Simulation summary

Calculations on Ag<sub>4</sub>SiGeSe<sub>2</sub>S<sub>4</sub> (space group Cm, monoclinic) with r²SCAN yield an ω<sub>max</sub>(Γ) of the simulation cell of 559.1 1/cm and an enthalpy of mixing ΔH<sub>mix</sub> from the Cm end members Ag<sub>4</sub>SiGeSe<sub>6</sub> and Ag<sub>4</sub>SiGeS<sub>6</sub> of -16.33 meV atom⁻¹.
Calculations on MgHgZnSe3 (space group Cm) with HISS yield a calculated electronic band gap of 2.1 eV.
With GGA-PBEsol, we obtain for C<sub>3</sub>Si<sub>7</sub> (space group Imm2, orthorhombic) a softest optical mode frequency at q = 0 (negative if unstable) of -603.2 1/cm.
Calculations on PbZnP<sub>2</sub> (space group P-4m2, tetragonal) with GGA-PBEsol yield a calculated electronic band gap of 0.0 eV.
With vdW-DF2, we obtain for indium monosulfide (space group Pnnm, orthorhombic) (under biaxial strain of +0.5% in the (001) plane) an elastic strain energy of 0.217 meV atom⁻¹ and an average in-plane stress (tensile positive) of 0.321 GPa.
Calculations on CdIn2O4 (space group P-42m) with GGA-PBEsol (remark: without LO-TO splitting) yield a highest-frequency Γ mode without LO–TO splitting of 591 1/cm.
Calculations on AuNiSn (space group P4/nmm) with r²SCAN yield an E<sub>form</sub> of -0.1 eV per atom.
With r²SCAN, we obtain for SnHf<sub>2</sub>SiO<sub>8</sub> (space group Cmm2, orthorhombic) a theoretical density of 7.842 g cm⁻³, a nearest-neighbor distance averaged over all atoms of 1.914 angstrom, a lattice parameter a of 6.555 angstrom, a b-axis lattice constant of 6.600 angstrom, a length of lattice vector c of 6.184 angstrom and a mean distance between the silicon site and the 6 closest atoms of 1.823 angstrom.